First-principles data

1. Ru2CoCu (space group Pmmm), (110) surface, 8.4 Å film: DFT (PBEsol) (remark: doubtful) mean density of states in a window of roughly ±0.2 eV centred on E_F 1.489 states/eV per atom